Q: What does HSE06 on r2SCAN geometries give for an H on metal at an O vacancy holding two H (charge 0) in amorphous ternary oxide containing gallium and zinc in a mole ratio of 1 to 1 (remark: such values missed their lab check, which had only other elements; a learned potential made the glass)?
A: The mean magnitude of the ²H quadrupolar coupling constant C_Q over 4 sites is 0.061 MHz, the smallest ²H NMR quadrupolar coupling magnitude C_Q in a set of 4 sites is 0.044 MHz, the ²H nuclear quadrupole coupling constant C_Q (absolute value, maximum over 4 sites) is 0.085 MHz and the spread (1 s.d.) in the absolute value of the nuclear quadrupole coupling constant C_Q of ²H among 4 sites is 0.019 MHz.

Task: estimate the r2SCAN+rVV10 result for a surface Co atom (bonded to 9 Co, and to Cl and Mo of the adsorbate; level with the adsorbate-free surface's top heavy atom; one of 4 alike) beside reacted MoCl5 (split into Cl4Mo (on Co) and Cl (on Co)) on Co(0001) (clean surface) (adsorbed at a surface density of 1.19 × 10¹⁴ per cm²) (remark: other products may be lower).
Answer: lower end of the Co–Co bond-length range 2.40 Å, longest Co-Co bond distance 2.50 Å, r(Co_surf–Cl_ads) 2.47 Å and r(Co_surf–Mo_ads) 3.03 Å